Formula, Space group, System, Functional, Remark, Result
bare Ti(0001), -, "surface Ti atom (bonded to 9 Ti, and to O and C of the adsorbate; level with the adsorbate-free surface's top heavy atom; one of 2 alike) beside reacted HCOOH (split into CHO2 (on Ti) and H (on Ti)), coverage 0.84 per nm²", RPBE ΔSCF on r2SCAN+rVV10 geometries, "its lab check passed, but had no case like this; other products may be lower", "Ti 2p3/2 BE (vs. EF, one-point calibration to experiment) 453.78 eV; titanium 2p3/2 core-electron binding energy shift (ΔCEBE) from the same level in the substrate 0.05 eV"
Mn at the (20-21)[1-210] symmetric tilt grain boundary in hcp Ru, -, one solute atom per 0.72 nm², DFT (PBEsol), only its sign in r2SCAN was checked against measurements, "Δ(2γ_int) per solute atom in the Rice-Wang model, solute at its most stable site on either fracture surface (negative = embrittling) -0.24 eV"
bare RuAl(110), -, "ordered monolayer of the amine C12H27N (R-NH2 → RNH2*, R = dodecyl), 5.32 molecules per nm², 2 per cell", r2SCAN+rVV10 on rev-vdW-DF2 geometries, "this kind of calculation missed its lab check; r2SCAN+rVV10's magnetism here may be an artefact; such changes were mostly too negative; its size may be too small, as electrons may leak into the layer", ΔWF upon coating -3.27 eV
pristine Ir(111), -, "band of the skeletal bend at CH bonded to two C and Ru (the higher in wavenumber of 2 such; one mode per cell) at the reacting site after the step Ru(EtCp)2 → C14H17Ru* + H* (Ru(EtCp)2 dissociates at a C-H bond of an ethyl's CH3), A_cell = 1.0 nm²", DFT (PBEsol), not checked against measurements; the product may have lower forms, surface-normal component of the infrared intensity per cell 0.0 km/mol
"initially bare Si(100), with buckled dimers (p(2×2)), after adding 13.5 F per nm²", -, "one impact of a neutral 15 eV Ar atom, incident along the normal, on a line that passes 0.72 Å from F 1.0 Å above the top and 1.81 Å from Si 0.2 Å below the top, slab at 0 K", RPBE molecular dynamics, "not checked against measurements; one trajectory, not a mean", number of original slab bonds still broken between the remaining atoms after relaxation 3; post-relaxation number of new bonds between the remaining slab atoms 2
aqueous cleavage of the Si-N bond of Si(OSi(OH)3)(OH)2-NHSiH3 (a cluster model of nitride with silica on it) by F⁻ with NH4⁺, -, associative route in 1 M pre-associated etchant with 3 extra explicit solvent waters, ωB97M-V/SMD//B3LYP-D4, this method missed its lab check; the change with temperature is unreliable; ωB97M-V's Si-N barriers are far below those from measured etch rates, "free energy of activation ΔG_act (80 °C, max. rise from reactants or any prior minimum) 51.5 kJ mol⁻¹; log10 of the pseudo-first-order Eyring rate constant per bond in s⁻¹ at 80 °C and 1 mol/L preassociated etchant 5.2"
the aqueous oxidation of the Si-H bond of Si(SiH3)3-H (a cluster model of silicon) by peracetic acid, -, "3 further explicit waters, etchant at 1 mol/L, one-step oxidation", r2SCAN-D4/SMD//B3LYP-D4, this method missed its lab check; the change with temperature is unreliable; another saddle is lower in this method, log10(k_Eyring/s⁻¹) per bond at 80 °C with 1 mol/L etchant -2.7
amorphous In-Ga-Zn oxide (In:Ga:Zn = 2:1:3), -, nearest metal to an H on metal at an O vacancy holding one H (charge +1), HSE06 on r2SCAN geometries, "such values missed their lab check, which had only other elements; a learned potential made the glass; some sites include a lasting rearrangement of the glass", "average magnitude of C_Q = e²qQ/h for ¹¹⁵In over 7 sites where the species is In 232 MHz; magnitude of the ¹¹⁵In NQCC C_Q, lowest of 7 In-occupied sites 107 MHz; ¹¹⁵In quadrupole coupling e²qQ/h (C_Q), largest magnitude among 7 sites occupied by In 434 MHz; standard deviation (1σ) of the magnitude of the ¹¹⁵In quadrupolar coupling constant C_Q over 7 In sites 105 MHz; size of the quadrupole coupling C_Q of ¹¹⁵In, mean over the 4 sites where it's bonded to 4 O and 1 H 295 MHz; size of the quadrupole coupling C_Q of ¹¹⁵In, mean over the 3 sites where it's bonded to 5 O and 1 H 148 MHz"
cyclo[CCHCHCHCH] adsorbed on Si-terminated NbSi2(10-12) precovered with 15.6 Si per nm², -, lateral cell area: 1.53 nm², rev-vdW-DF2, the surface itself rearranges; the layer rearranges into a lower form than its reference; the layer has a lower arrangement that the search missed; the layer is metastable, shortest adsorbate-to-substrate C–Si bond distance 1.86 Å; longest carbon-carbon bond length in the adsorbate 1.51 Å; longest C-H bond length in the adsorbate 1.10 Å
zinc-blende gallium antimonide, -, substitutional Pt impurity at the Ga site, DD-RSH-CAM, an unsure finite-size correction, "zero-phonon transition energy for electron capture by the q = 0 defect 0.67 eV; reorganisation energy λ for electron capture by a centre of charge 0 0.15 eV; avg. phonon energy (e⁻ capture at q = 0) 16 meV; lower-bound Huang-Rhys factor for capture of an electron by the defect with charge 0 9.6; classical NMP barrier (e⁻ capture, initial charge state 0) 0.44 eV; luminescence peak if a centre of charge 0 captures an electron radiatively 0.52 eV"
transformation of HCl plus Sn(OH)₃(OSnF₃) into SnF₃Cl plus Sn(OH)₄ under aqueous conditions, -, "purely implicit solvation in pure water, undissociated molecules at 1 M", ωB97M-V/C-PCM//B3LYP-D4, checked against only a few measurements, reaction free energy at 25 °C -47.5 kJ mol⁻¹
disilicon dinitride oxide, Cmc2₁, "sinoite, c < b < a, (100) plane sheared along [001], other stress components allowed to relax", r2SCAN meta-GGA, -, "min. phonon freq. (31.5% shear strain, small-supercell q-points, excl. Γ acoustic modes, imaginary if < 0) 4.13 THz"
gaseous YCp2Br⁻, -, "doublet, anion of: bromobis(cyclopentadienyl)yttrium", ωB97X-D3(BJ), -, zero-point energy 4.565 eV
reaction Co(EtCp)2* → Co(cyclo[C(CHCH3)CHCHCHCH])(EtCp)* + H* on Si-terminated CoSi2(111) precovered with 16.1 Si per nm², -, lateral cell area: 1.49 nm², r2SCAN+rVV10//rev-vdW-DF2, the same calculation in rev-vdW-DF2 missed its lab check on clean surfaces' barriers; it binds differently on the clean surface, "coverage-induced shift of the transition-state energy from its clean-surface value, both relative to the gas phase 0.05 eV"
4H-SiC, P63mc, "Si on C's site next to interstitial H, on the quasi-cubic site of C, net spin 0 μB at charge +1 and 1 μB at charge 0, in a metastable form at charge 0", HSE06 hybrid DFT, one charge is never the lowest (negative U), charge-state transition level (0/+1) referenced to the VBM 2.24 eV; charge-state transition level (0/+1) under the CBM 0.90 eV
"hydroxylated monoclinic HfO₂ (1̄11) with terminal and bridging OH densities of 2.3 and 2.3 nm⁻², after substitution of F for OH at 4.6 nm⁻²", -, "one impact of a neutral 50 eV Ar atom, at the instant of maximum force on the projectile, normal incidence onto a 0 K slab, aimed 0.1 Å from the highest Hf, flight line 1.88 Å from F (0.6 Å above the top) and 0.10 Å from Hf (0.4 Å below the top)", r2SCAN+rVV10 on r2SCAN geometries, "not checked against measurements; the pseudopotentials make the closest collision's repulsion too high; one trajectory, not a mean", potential energy referenced to the undisturbed surface and a distant projectile 41.35 eV
"hydroxylated anatase TiO2(001), with 4.7 terminal OH per nm²", -, "C atom (bonded to 2 H, C and P) of intact adsorbed BuPO3H2, coverage 0.78 per nm²", HSE06 ΔSCF on r2SCAN+rVV10 geometries, not checked against measurements; the real surface's full reconstruction is left out, "core-level C 1s binding-energy shift (relative to C bonded to 2 H, C and P in gaseous BuPO3H2) -0.12 eV"
amorphous In-Ga-Zn oxide (In:Ga:Zn = 3:1:2), -, "O atom (bonded to 3 In and 1 Ga; 3.62 Å from the defect) at interstitial H (charge +1; as a hydroxyl; nearest metals Ga at 2.3 Å, In at 2.7 Å, In at 2.7 Å, In at 2.9 Å and In at 2.9 Å)", r2SCAN meta-GGA, such values missed their lab check; a learned potential made the glass; includes a lasting rearrangement of the glass, ¹⁷O quadrupole coupling constant (C_Q) 1.66 MHz; EFG tensor asymmetry 0.70
amorphous indium gallium oxide with an atomic In:Ga ratio of 3:1, -, "O atom (bonded to 3 In; 3.54 Å from the defect) at an O vacancy holding one H (charge -1; as H on metal; the missing O was bonded to 3 In and 1 Ga; nearest metals Ga at 1.7 Å, In at 1.9 Å, In at 2.4 Å, In at 2.5 Å and In at 3.6 Å)", r2SCAN meta-GGA, "not checked against measurements; a learned potential made the glass; it may ionize in a larger cell; metals trap two of the electrons, and in HSE06 such forms are almost never as stable as charge +1; without the cell's charged background, about 0.2 eV higher per unit of positive charge; with the core hole its sign may differ", "ΔEB(O 1s, initial state) with respect to the pristine-film O average -0.44 eV; initial-state O 1s core-level binding energy shift relative to the same atom in the defect-free structure -0.09 eV"
bare Ge(100) slab with p(2×2) dimer buckling, -, "O atom (bonded to O, and to Ge of the surface; one of 2 alike) of intact adsorbed O2, at a coverage of 0.78/nm²", r2SCAN on r2SCAN+rVV10 geometries, "at best metastable, as a reacted form is lower; less sure, as electrons probably drifted into a level that the hole pulls down", "Bader charge on core-ionised O, counting the hole's positive charge -0.35 e; increase in the adsorbate's Bader electron population with the core hole (an overestimate of the charge transfer) 0.53"
"initially bare TiN(100), then modified (N replaced by 3 Cl: 2.8 per nm²)", -, "recoil ejection of Ti from the surface, kick along the outward normal to the Ti atom, which has 1 Ti-N and 4 Ti-Cl bonds to the surface and lies 0.48 Å below the highest atom, 0.71 nm² cell at 0 K, one trajectory after a recoil of 9.7 eV", r2SCAN molecular dynamics, -, elevation of Ti relative to its starting height at an elapsed time of 83.67 fs 3.51 Å; elevation of Ti relative to its starting height at an elapsed time of 106.13 fs 4.00 Å; elevation of Ti relative to its starting height at an elapsed time of 131.39 fs 4.51 Å; elevation of Ti relative to its starting height at an elapsed time of 159.46 fs 5.02 Å
OH-terminated α-Al₂O₃(0001) with a bridging OH density of 15.3 nm⁻², -, "ordered monolayer of the silanetriol C11H24O3Si (O-H* + R-Si(OH)3 → O-Si(OH)2R* + H2O, R = undec-10-enyl)", optB88-vdW on rev-vdW-DF2 geometries, this kind of calculation missed its lab check; the silanes aren't cross-linked, "surface coverage giving the lowest energy per molecule, out of 3.41 and 5.11 3.41 molecules/nm²"
wet-etch step in which H₃PO₄ in water breaks the Hf-O bond of the HfO₂ cluster model Hf(OH)₃-OHf(OH)₃, -, "3 additional explicit water molecules, 1 M etchant, pathway in which the metal first binds the incoming group", LC-ωPBE-D3(BJ)/SMD//B3LYP-D4, "this method missed its lab check; includes the metal's uptake of water; the metal may hold too few waters; forms with a further bridge, which can be much lower, were left out", "first transition-state free energy referenced to the reactants at infinite separation (hafnium–oxygen bond formation, 25 °C) -98.9 kJ mol⁻¹; Gibbs free energy of the intermediate (bond intact, new non-water ligand on the metal) relative to the separated reactants at 25 °C -153.3 kJ mol⁻¹; free energy of the second transition state (Hf–O bond breaking) relative to the isolated reactants at 25 °C -111.7 kJ mol⁻¹; ΔG of the product complex vs. separated reactants (25 °C) -114.5 kJ mol⁻¹"
O loss from WOF₄* to give WF₄* and O* on the Si-terminated (112) facet of tetragonal-phase WSi₂ already carrying 7.2 H adatoms per nm², -, lateral cell area: 1.24 nm², optB88-vdW//rev-vdW-DF2, the same calculation in rev-vdW-DF2 missed its lab check on clean surfaces' barriers; DFT didn't follow the whole path; it binds differently on the clean surface; the clean surface's value is doubtful, "coverage-induced shift of the transition-state energy from its clean-surface value, both relative to the gas phase -0.05 eV"
"hydroxylated monoclinic ZrO2(001), with 7.5 bridging OH per nm², after replacing 0.9 OH per nm² by Br", -, "reaction OH(surface) + HBr(g) → Br(surface) + H2O(g), 1.07 nm² cell", (RPA+rSE)@PBEsol//r2SCAN+rVV10, not checked against measurements; rSE may overbind here, ΔEr averaged over coverage from 0 to this value 0.09 eV
a-InGaZnO (In:Ga:Zn = 1:1:2), -, "O atom (bonded to 2 In and 1 Ga at 1.81 to 2.13 Å), pristine, quenched model 7", LAK on r2SCAN geometries, such values missed their lab check; a learned potential made the glass, ¹⁷O quadrupole coupling constant (C_Q) 3.99 MHz
gallium phosphide, F4̄3m, "Ga PKA, one 35.7 eV recoil event along [1 1 0.17] in a 144-atom cell at 0 K, 4-fold coordinated by P, launched 28° from the vector to a bonded neighbour, initial line of flight passing 0.5 Å from the Ga atom 3.8 Å ahead", r2SCAN molecular dynamics, -, E_pot(t = 652.97 fs) − E_pot(perfect crystal) 17.16 eV; E_pot(t = 976.46 fs) − E_pot(perfect crystal) 12.88 eV; E_pot(t = 1466.91 fs) − E_pot(perfect crystal) 10.77 eV
an extra Pt atom in amorphous W4N, -, "relaxed from the largest voids, mean over sites", r2SCAN meta-GGA, not checked against measurements; a learned potential made the glass; the glass settled further at some sites, solution energy with respect to elemental bulk Pt -0.72 eV
C, Fd-3m, "Zr on C's site, neutral", HSE06 (partly with r2SCAN force constants) + T-matrix, "not checked against measurements; from a small supercell, whose images affect the defect strongly", "ν_res, lowest resonant scattering frequency of phonons, sharp or broad, from phase shifts 5.6 THz"
free-standing (100) slab of polar orthorhombic (Pca21) ZrO₂ with 6 cation layers, -, "polar axis c, 1×2 cell, bare, doped with 1 La for Zr and 1 F for O per 51 Å² cell, dopants in the middle layers", r2SCAN on r2SCAN+rVV10 geometries, not checked against measurements, La solution energy with hexagonal La₂O₃ and HF as sources and monoclinic ZrO₂ and H₂O as sinks -0.304 eV per La; magnitude of the doping-induced change in the vacuum-level step 0.28 eV
a-SiO₂ surface with OH coverage of 4.1 nm⁻², -, "etch step (*O)2SiF2 + ClF3(g) → (*O)SiF3 + *OClF2 (ClF3 breaking the Si-O back bond; once the site has reacted with 1 HF), reacting Si: initial d(Si-F) = 1.57, 1.58 Å, d(Si-O) = 1.60, 1.61 Å, 1.61 Å bond broken, 1.45 nm² supercell", HSE06-D3(BJ)//r2SCAN+rVV10, "one patch of a glass that a learned potential made; one site of one small amorphous model; the surface is metastable, as it has a lower form", "computed Eg of the thin slab before reaction, surface states included 7.42 eV; position of the slab's highest filled level prior to reaction, with the vacuum level set to zero -8.96 eV; E_LUMO (slab, before reaction, vs. vacuum) -1.54 eV; computed thin-slab energy gap at the reaction saddle point, taking surface states into account 3.68 eV; computed thin-slab energy gap with the products still on the surface, taking surface states into account 5.18 eV"
rutile TiO₂ with 2 Ti replaced by La and 1 oxygen vacancy in a supercell of 16 formula units, -, "minimum-energy configuration among those tried, relaxed to σ = 0, SG P1, ideal rutile axes a ≤ b, one domain, 0 K, constant strain", r2SCAN+rVV10 with PBEsol's Born charges and ε∞, "this method missed its lab check; the rutile cell is partly reconstructed; the rutile cell can't hold a distortion that may lower it; another form of the cell is lower in this method; the field probably drives it into or near another form; the cell is polar, so this may be a frozen ferroelectric's response; undoped rutile TiO2 comes out much too soft", "effective k value along c over ±1 MV/cm 125; change in c-axis polarization on applying 1 MV/cm along c with the softer polarity 15.62 μC/cm²; ESD at 1 MV/cm (along c, softer polarity) 9.30 J/cm³"